Sr3LaAsSe3 [I-43m]
functional: HSE
calculated band gap: 1.83 eV

PtZn3 [I4/mmm]
functional: r²SCAN
shear elastic modulus: 53 GPa
Young modulus: 143 GPa

La3Bi2Se3 [I4/mmm]
functional: r²SCAN+rVV10
ΔE_f: -1.80 eV atom⁻¹

La6PdI8 [R-3], (0001)-oriented surface
functional: r²SCAN+rVV10
surface formation energy: 0.10 J/m²